Within r2SCAN's harmonic phonons, and in part a learned potential's expansion of a structure that it relaxed and DFT didn't, tetragonal Al2BeN4Si in I-42m is found to have a band-gap ZPR with r2SCAN phonons of -394 meV, an E_g(300 K) − E_g(static) with r2SCAN phonons of -431 meV and a temperature derivative of the energy gap at T ≈ 300 K, with r²SCAN phonons of -0.290 meV/K. Within HSE06, HT-CoLiO2 is found to have a theoretical VBM–CBM gap of 4.25 eV. Within DD-r2SCANH, Sm2Ti2O7 in Fd-3m (remark: 4f levels left out) is found to have a minimum direct energy gap less the fundamental gap with the dielectric-dependent hybrid DD-r²SCANH of 0.00 eV. Pt2Si3 in P63/mmc was studied in r2SCAN, where its root-mean-square Fermi speed ⟨v_F²⟩^(1/2) equals 9.49 10⁵ m/s, its a-axis plasma energy ħω_p equals 6.52 eV, its plasma frequency along the b axis equals 6.52 eV and its intraband plasma frequency for c-axis polarisation equals 4.81 eV. cubic Cr4GaSe8 in F-43m was studied in HSE06, where its theoretical VBM–CBM gap equals 0.00 eV. Within r2SCAN+U, gamma-LiFeO2 in I41/amd is found to have a lowest optical phonon frequency at Γ of 146 cm^-1. Within Boltzmann equation in PET-MAD, on a structure that the potential relaxed and DFT didn't, tetragonal Ga2Te4Zn in I-4 (temperature: 300) is found to have a mean LTC at 300 K (phonon Boltzmann equation, machine-learned force field) of 6.27 W/(m K), a highest principal lattice thermal conductivity at 300 K from the Peierls–Boltzmann equation with a machine-learned force field of 6.99 W/(m K), a lowest principal lattice thermal conductivity (LTC) at 300 K from a phonon BTE calculation with a machine learning potential (MLP) of 5.91 W/(m K), a highest-to-lowest directional ratio of lattice thermal conductivity κ_l at 300 K obtained by solving the BTE with a machine learning potential (MLP) of 1.18, a MLIP-BTE average κ_lat at 300 K with no isotope scattering of 6.46 W/(m K) and a mean frequency-normalised phonon linewidth at 300 K from MLIP-based Boltzmann transport of 0.79 %. Within HSE06, NdBi2O4Cl in P4/mmm (remark: 4f levels left out) is found to have a theoretical VBM–CBM gap of 2.28 eV. The (011) surface of AgInSeS in I212121 was studied in r2SCAN, where its surface energy equals 0.37 J m-2. The (001) surface of Fe2NiB in I-4 was studied in r2SCAN, where its surface energy equals 2.60 J m-2. BaAgZn in P-6m2 was studied in r2SCAN, where its r2SCAN electron-phonon resistivity at 300 K in the lowest-resistivity direction equals 21.34 μΩ cm. Within r2SCAN, monoclinic CsP2Pt2 in C2/m is found to have a theoretical density of 7.87 g/cm³, a ΔE vs. competing phases of 48 meV per atom, a cohesion energy of 4.42 eV atom⁻¹ and a N(E_F) of 0.28 per eV per atom. Within r2SCAN, orthorhombic Al3Pd5(0 4 1) in Pbam is found to have a work function of 4.85 eV. ordered inverse spinel Mn2O4Ti was studied in derived from Berry phases for the Born charges (r2SCAN+U), where its largest principal value of Z*(Ti) equals 6.27 e. Within r2SCAN, In2F3 in P21/c is found to have a theoretical density of 4.97 g/cm³, a ΔE vs. competing phases of 81 meV per atom and a cohesion energy of 3.65 eV atom⁻¹. MgCd4O5 in P3m1 was studied in HSE06, where its lattice contribution to the thermal conductivity at 300 K, maximum over all directions (Boltzmann transport, HSE06) equals 13.37 W/(m K).